1. monoclinic TiV₂CrN₄ [P2/m]: PBEsol+DMFT calculated band gap 0.00 eV
2. tetragonal NbRu₃ [I4/mmm], -2.4% uniaxial strain along [001]: HSE06 calculated band gap 0.00 eV; vs experiment: unstrained NbRu3 (phase not stated): band gap 0 eV (a metal, no gap)